DFT results

Task: estimate the WC result for Fe10InSn (C2/m).
Answer: net magnetic moment μ 1.93 Bohr magnetons per atom

Q: What does PET-OMat-S (machine-learned potential) give for LiVSe2 (P-3m1) (at 4 GPa)?
A: The average volume per atom is 17.3 Å³ per atom.